Task: estimate the B2GP-PLYP-D3(BJ)//ωB97X-D3(BJ) result for gaseous CoCp(CO)(py) (name: carbonyl(cyclopentadienyl)(pyridine)cobalt) (remark: not checked against measurements; a ground state's spin is unsure; spin-contaminated).
Answer: IP_vert 5.90 eV, adiabatic ionization energy 5.04 eV, VEA -0.11 eV and adiabatic electron affinity E$_{ea}$ 0.31 eV

Task: estimate the r²SCAN-D4//ωB97X-D3(BJ) result for gaseous MnCp(CO)(SMe2) (name: carbonyl(cyclopentadienyl)(dimethyl sulfide)manganese) (remark: not checked against measurements; this method's vertical and adiabatic electronic energies are in an impossible order, so at least one is poor).
Answer: IP_vert 6.15 eV

Q: What does B2GP-PLYP-D3(BJ)//ωB97X-D3(BJ) give for gaseous Fe(CO)4(NMe3) (name: tetracarbonyl(trimethylamine)iron) (remark: not checked against measurements; the double hybrid and the other functionals disagree)?
A: The IP_vert is 8.52 eV and the adiabatic ionization energy is 7.96 eV.

Q: What does B2GP-PLYP-D3(BJ)//ωB97X-D3(BJ) give for gaseous LaCp2(SiH3) (name: bis(cyclopentadienyl)(silyl)lanthanum) (remark: not checked against measurements)?
A: The IP_vert is 7.23 eV, the adiabatic ionisation energy to the rearranged cation is 6.66 eV, the VEA is 0.60 eV, the adiabatic electron affinity E$_{ea}$ is 0.75 eV and the vertical detachment energy (VDE) of the anion is 0.73 eV.

Task: estimate the B2GP-PLYP-D3(BJ)//ωB97X-D3(BJ) result for gaseous ZrH(vinyl)3 (name: hydridotrivinylzirconium) (remark: not checked against measurements).
Answer: IP_vert 8.99 eV, adiabatic ionisation energy to the rearranged cation 5.86 eV, adiabatic EA (anion rearranges during geometry optimization) 0.38 eV and vertical detachment energy of the isomerized anion 0.72 eV

Q: What does CCSD(T)//ωB97X-D3(BJ) give for gaseous InCl3(OMe2) (name: trichloro(dimethyl ether)indium) (remark: not checked against measurements)?
A: The IP_vert is 11.21 eV, the adiabatic ionization energy is 10.21 eV, the VEA is 0.18 eV, the adiabatic electron affinity E$_{ea}$ is 1.46 eV and the vertical detachment energy (VDE) of the anion is 2.70 eV.

Task: estimate the PBE0-D3(BJ)//ωB97X-D3(BJ) result for gaseous YCp2(SiH3) (name: bis(cyclopentadienyl)(silyl)yttrium) (remark: not checked against measurements).
Answer: IP_vert 7.50 eV, adiabatic ionisation energy to the rearranged cation 6.86 eV, VEA 0.47 eV, adiabatic electron affinity E$_{ea}$ 0.65 eV and vertical detachment energy (VDE) of the anion 0.69 eV

Task: estimate the ωB97M-V//ωB97X-D3(BJ) result for gaseous Se(NH2)(NHtBu) (name: amido(tert-butylamido)selenium) (remark: not checked against measurements).
Answer: IP_vert 8.45 eV

Task: estimate the B2GP-PLYP-D3(BJ)//ωB97X-D3(BJ) result for gaseous Hf(OMe)4(SMe2) (name: (dimethyl sulfide)tetramethoxohafnium) (remark: not checked against measurements).
Answer: IP_vert 8.94 eV, adiabatic ionization energy 7.88 eV, EA_ad (anion is a loosely bound fragment complex) 0.04 eV and vertical detachment energy (VDE) of the anion as a loosely bound fragment complex 3.78 eV

Task: estimate the PBE0-D3(BJ)//ωB97X-D3(BJ) result for gaseous NbCl5(NCMe) (name: (acetonitrile)pentachloroniobium) (remark: not checked against measurements).
Answer: IP_vert 9.81 eV, adiabatic ionization energy 9.16 eV, VEA 2.25 eV and vertical detachment energy (VDE) of the anion as a loosely bound fragment complex 3.75 eV

Q: What does PBE0-D3(BJ)//ωB97X-D3(BJ) give for gaseous Co(CF3)(CO)3 (name: tricarbonyl(trifluoromethyl)cobalt) (remark: not checked against measurements; the double hybrid and the other functionals disagree; a ground state's spin is unsure)?
A: The IP_vert is 8.29 eV and the adiabatic electron affinity E$_{ea}$ is 2.32 eV.

Q: What does CCSD(T)//ωB97X-D3(BJ) give for gaseous SnCl3(NSi2H6) (name: trichloro(disilylamido)tin) (remark: not checked against measurements)?
A: The IP_vert is 10.19 eV, the VEA is 0.85 eV, the adiabatic electron affinity E$_{ea}$ is 2.20 eV and the vertical detachment energy (VDE) of the anion is 3.69 eV.

Q: What does B2GP-PLYP-D3(BJ)//ωB97X-D3(BJ) give for gaseous V(SMe)4 (name: tetrakis(methanethiolato)vanadium) (remark: not checked against measurements; the double hybrid and the other functionals disagree)?
A: The IP_vert is 6.83 eV and the adiabatic ionization energy is 6.41 eV.

Q: What does PBE0-D3(BJ)//ωB97X-D3(BJ) give for gaseous P(NEtMe)2(OH) (name: bis(ethylmethylamino)(hydroxy)phosphine) (remark: not checked against measurements)?
A: The IP_vert is 7.52 eV and the adiabatic ionization energy is 6.94 eV.

Task: estimate the CCSD(T)//ωB97X-D3(BJ) result for gaseous ScEt3 (name: triethylscandium) (remark: not checked against measurements).
Answer: IP_vert 7.95 eV, adiabatic ionization energy 7.23 eV, adiabatic EA (anion rearranges during geometry optimization) 0.44 eV and vertical detachment energy of the isomerized anion 0.86 eV

Task: estimate the CCSD(T)//ωB97X-D3(BJ) result for gaseous BMe3(SMe2) (name: (dimethyl sulfide)trimethylboron) (remark: not checked against measurements).
Answer: IP_vert 9.58 eV and adiabatic ionization energy 8.51 eV

Q: What does B2GP-PLYP-D3(BJ)//ωB97X-D3(BJ) give for gaseous PdCpH (name: (cyclopentadienyl)hydridopalladium) (remark: not checked against measurements)?
A: The IP_vert is 7.59 eV, the adiabatic ionisation energy to the rearranged cation is 6.59 eV, the VEA is 0.99 eV and the adiabatic electron affinity E$_{ea}$ is 1.37 eV.

Q: What does B2GP-PLYP-D3(BJ)//ωB97X-D3(BJ) give for gaseous YH(OiPr)2 (name: hydridodiisopropoxoyttrium) (remark: not checked against measurements)?
A: The IP_vert is 8.61 eV, the adiabatic ionisation energy to the rearranged cation is 7.03 eV, the VEA is 0.28 eV, the adiabatic electron affinity E$_{ea}$ is 0.57 eV and the vertical detachment energy (VDE) of the anion is 0.73 eV.

Q: What does CCSD(T)//ωB97X-D3(BJ) give for gaseous PH2(NiPr2) (name: (diisopropylamino)phosphine) (remark: not checked against measurements)?
A: The IP_vert is 8.19 eV.

Q: What does r²SCAN-D4//ωB97X-D3(BJ) give for gaseous Sb(SiMe3)Cl2 (name: dichloro(trimethylsilyl)antimony) (remark: not checked against measurements)?
A: The IP_vert is 8.28 eV, the adiabatic ionization energy is 7.87 eV, the VEA is 0.42 eV, the adiabatic electron affinity E$_{ea}$ is 1.83 eV and the vertical detachment energy (VDE) of the anion is 3.37 eV.

Q: What does PBE0-D3(BJ)//ωB97X-D3(BJ) give for gaseous TiH(iPr)3 (name: hydridotriisopropyltitanium) (remark: not checked against measurements)?
A: The IP_vert is 7.99 eV, the adiabatic ionisation energy to the rearranged cation is 5.52 eV, the VEA is 0.30 eV, the adiabatic electron affinity E$_{ea}$ is 0.84 eV and the vertical detachment energy (VDE) of the anion is 1.08 eV.

Q: What does CCSD(T)//ωB97X-D3(BJ) give for gaseous PdCp(OH) (name: (cyclopentadienyl)(hydroxo)palladium) (remark: not checked against measurements; a ground state's spin is unsure; spin-contaminated)?
A: The IP_vert is 7.63 eV.

Q: What does PBE0-D3(BJ)//ωB97X-D3(BJ) give for gaseous CoCp(SMe2) (name: (cyclopentadienyl)(dimethyl sulfide)cobalt) (remark: not checked against measurements)?
A: The IP_vert is 5.84 eV and the adiabatic ionization energy is 5.78 eV.

Task: estimate the CCSD(T)//ωB97X-D3(BJ) result for gaseous ZrCl4(PH3) (name: tetrachloro(phosphine)zirconium) (remark: not checked against measurements).
Answer: IP_vert 10.61 eV, adiabatic ionization energy 9.78 eV, VEA 0.98 eV, adiabatic electron affinity E$_{ea}$ 1.47 eV and vertical detachment energy (VDE) of the anion 1.88 eV